First-principles data

Compound & Symmetry & Case & Method & Remark & Surface energy per unit area [J/m²] & measured \\
\hline
Sr2N(11-20) slab & R-3m & 7.6 Å film & PET-OMAD-S (machine-learned potential) & - & 0.4 & - \\
Al6SbP2As3(10-10) slab & P31m & 18.1 Å film & DFT (PBE) & doubtful: it includes the strain energy of another functional's geometry & 0.7 & - \\
CdAs(010) slab & Pbca & 11.7 Å film & DFT (PBE) & doubtful: it includes the strain energy of another functional's geometry & 0.4 & - \\
fluorite-type CoSi2 & Fm-3m & (111) surface, 15.3 Å film & DFT-LDA & doubtful: it includes the strain energy of another functional's geometry & 1.8 & - \\
MnCo(110) slab & Pm-3m & 9.9 Å film & optB86b-vdW & doubtful: it includes the strain energy of another functional's geometry & 2.8 & - \\
B2NP(11-20) slab & R3m & 4.3 Å film & DFT (PBE) & doubtful: it includes the strain energy of another functional's geometry & 0.9 & - \\
Mg4ZnO5(100) slab & C2/m & 4.3 Å film & revPBE+U & doubtful: it includes the strain energy of another functional's geometry & 2.9 & - \\
α-MoSi2 & I4/mmm & (110) surface, 6.8 Å film & DFT (PBEsol) & - & 2.4 & - \\
Li5Al4(11-20) slab & P-3m1 & 6.7 Å film & DFT (r2SCAN) & doubtful: it includes the strain energy of another functional's geometry & 0.9 & - \\
HfC & P63/mmc & (0001) surface, 4.6 Å film & PET-MAD-S 1.6 (machine-learned potential) & - & 1.7 & HfC (phase not stated): mean surface energy 2.13 J/m² (1723 K, multiphase equilibrium) \\
Ge5Si2C(11-20) slab & P3m1 & 7.5 Å film & PET-OMAD-S (machine-learned potential) & doubtful: the cells may differ in a second way, such as a distortion that only some of them made, so their differences needn't come from the stated change & 0.6 & - \\
baddeleyite-type NbNO(010) slab & - & 7.5 Å film & SevenNet-0+D3(BJ) (machine-learned potential) & - & 2.5 & - \\